First-principles data

DFT-HSE06 predicts that MoCr4Al in #216 ([110] axis strained uniaxially by +1.5%) has a density of states within about 0.2 eV of the Fermi energy of 0.396 states/eV per atom, a strain energy per atom of 2.669 meV/atom and a stress along the uniaxial loading direction (positive for tension) of 4.333 GPa.
DFT-PBEsol predicts that Co3Pt2Ni3 in #160 has a density of states within about 0.2 eV of the Fermi energy of 1.131 states/eV per atom, a spin polarization near the Fermi level of -69.47 % and a maximum site-projected spin moment of 1.791 μB.
optB86b-vdW predicts that Au2MnSiSe4 in I-42m has a density of states within about 0.2 eV of the Fermi energy of 0.082 states/eV per atom, a spin polarization near the Fermi level of 45.96 % and a maximum site-projected spin moment of 4.123 μB.
DFT-PBEsol gives Nb3Hf3GeSi2 in P-62m a density of states within about 0.2 eV of the Fermi energy of 0.515 states/eV per atom.
DFT-r2SCAN predicts that CuAuSn in #139 (+3.6% strain along the [100] axis, no transverse cell relaxation) has a density of states within about 0.2 eV of the Fermi energy of 0.297 states/eV per atom, a strain energy per atom of 9.010 meV/atom and a stress along the uniaxial loading direction (positive for tension) of 4.288 GPa.
DFT-r2SCAN predicts that In2Te in P63/mmc (on the lattice of In2Se) has a density of states within about 0.2 eV of the Fermi energy of 0.398 states/eV per atom.
DFT-PBEsol gives GeIn2S4 in #119 (in the unit cell of GeBi2S4) a density of states within about 0.2 eV of the Fermi energy of 0.247 states/eV per atom.
rev-vdW-DF2 gives Ti5Cu3Ga2 in #156 a density of states within about 0.2 eV of the Fermi energy of 0.816 states/eV per atom, a spin polarization near the Fermi level of -1.67 % and a maximum site-projected spin moment of 0.207 μB.
rVV10 predicts that Sn2SSe in #160 (in the unit cell of Ge2SSe) has a density of states within about 0.2 eV of the Fermi energy of 0.210 states/eV per atom, an average band velocity magnitude at E_F of 5.339 10⁵ m/s, a Voigt–Reuss–Hill shear modulus of 16.45 GPa, an E_VRH of 44.37 GPa, an elastic tensor component C11 of 66.77 GPa and an elastic tensor component C12 of 40.04 GPa.
DFT-r2SCAN predicts that monoclinic Pt3Si (-3% equibiaxial strain in (100)) has a density of states within about 0.2 eV of the Fermi energy of 0.275 states/eV per atom, a strain energy per atom of 24.86 meV/atom and an average in-plane normal stress (+ tensile, − compressive) of -7.903 GPa.
mBEEF gives VMoB2 in #38 a density of states within about 0.2 eV of the Fermi energy of 0.447 states/eV per atom and an average band velocity magnitude at E_F of 4.599 10⁵ m/s.
optB88-vdW predicts that HfZrVS6 in #146 has a density of states within about 0.2 eV of the Fermi energy of 0.559 states/eV per atom, a spin polarization near the Fermi level of 97.29 % and a maximum site-projected spin moment of 1.076 μB.
r²SCAN+rVV10 gives SnWSe4 in #10 a density of states within about 0.2 eV of the Fermi energy of 0.321 states/eV per atom, a Voigt–Reuss–Hill shear modulus of 24.87 GPa, an E_VRH of 61.11 GPa and a Poisson's ratio (Voigt–Reuss–Hill average) of 0.229.
DFT-HSE06 predicts that In3P2Sb in #139 (3 GPa) has a density of states within about 0.2 eV of the Fermi energy of 0.375 states/eV per atom.
DFT (LDA) predicts that Ni2CuZn in #225 (in the unit cell of Ni2CuSn) has a density of states within about 0.2 eV of the Fermi energy of 0.339 states/eV per atom, an average band velocity magnitude at E_F of 5.240 10⁵ m/s and a maximum site-projected spin moment of 0.000 μB.
DFT-r2SCAN gives LaAuGa6 in #123 (-1.5% equibiaxial strain in (001)) a density of states within about 0.2 eV of the Fermi energy of 0.260 states/eV per atom, a strain energy per atom of 3.876 meV/atom and an average in-plane normal stress (+ tensile, − compressive) of -1.912 GPa.
DFT-HSE06 gives Ru3Co4Sn2 in #164 (in the unit cell of Fe3Co4Sn2) (remark: doubtful: this method may have relaxed the cell to another structure than the given one) a density of states within about 0.2 eV of the Fermi energy of 0.385 states/eV per atom, a spin polarization near the Fermi level of -40.73 % and a maximum site-projected spin moment of 2.238 μB.
MGGAC predicts that LaAuCu4 in F-43m has a density of states within about 0.2 eV of the Fermi energy of 0.457 states/eV per atom.
DFT-r2SCAN predicts that tantalum (Ta) in #227 has a density of states within about 0.2 eV of the Fermi energy of 1.036 states/eV per atom and an energy relative to the Cccm phase of 7.190 meV/atom.
BEEF-vdW gives Zr2Ti4GeAs2 in Amm2 (at 1.5 GPa) a density of states within about 0.2 eV of the Fermi energy of 0.524 states/eV per atom.
r²SCAN+D3(BJ)+SOC predicts that La2RhAl4Ge2 in #139 has a density of states within about 0.2 eV of the Fermi energy of 0.436 states/eV per atom.
LDA+SOC gives ScTa2Ga4 in #139 (-1.5% equibiaxial strain in (001)) a density of states within about 0.2 eV of the Fermi energy of 0.374 states/eV per atom, a strain energy per atom of 7.124 meV/atom and an average in-plane normal stress (+ tensile, − compressive) of -4.787 GPa.
vdW-DF3-opt1 gives V2MoGe2 in #127 a density of states within about 0.2 eV of the Fermi energy of 0.921 states/eV per atom.
DFT-PBEsol predicts that CaPtAs2 in Cmcm (on the lattice of BaPtAs2) has a density of states within about 0.2 eV of the Fermi energy of 0.388 states/eV per atom.